Calculated properties

Q: What does r2SCAN with a full core hole give for an O atom (neighbours Ga at 1.80 Å (which has 4 O), Zn at 1.95 Å (4 O), In at 2.08 Å (3 O); 1.72 Å from the defect) at an O vacancy (charge 0; the missing O was bonded to 3 In and 1 Ga; nearest metals In at 2.2 Å, Ga at 2.2 Å, In at 2.4 Å, In at 2.8 Å and In at 3.0 Å) in InGaZnO₄ (amorphous, low density, 5.53 g/cm³) (broadening = 1 eV, energy calibrated to expt. ZnO peak) (remark: such values missed their lab check; a learned potential made the glass)?
A: The oxygen K-edge photoabsorption onset (defined by σ reaching 0.25 Mb) is 531.84 eV, the centre of gravity of the oxygen K-edge X-ray absorption spectrum over 528–548 eV is 538.65 eV, the location of the 1st of 3 maxima in the O K-edge absorption cross-section is 534.6 eV, the O K-edge photoabsorption peak location (no. 2 of 3) is 536.2 eV and the O K-edge XAS peak energy E_peak (3rd of 3) is 543.1 eV.